{"formula": "Mn3SnN", "sg": "Pm-3m", "case": "C substituting for N, 1 in 7", "xc": "GGA-PBEsol", "DOS within ~0.4 eV of E_F [states/eV per atom]": 0.896, "spin polarization around the Fermi energy [%]": -22.37, "total spin moment m_s of the cell [μB]": 17.7, "maximum site-projected spin moment [μB]": 0.835}
{"formula": "Fe4Al3Si", "sg": "P4/mmm", "xc": "r2SCAN meta-GGA", "total magnetic moment per atom [μ_B/atom]": 0.24}
{"formula": "Li2TlAlSe4", "sg": "I-4, no. 82", "case": "neutral V(Al), 40 atoms/cell", "xc": "mTASK", "theoretical E_gap (HOMO-LUMO) [eV]": 0.824}
{"formula": "Y3Si", "sg": "Pnma", "case": "(010) surface, 9.0 Å film", "xc": "GGA-PBEsol", "workfunction [eV]": 2.97}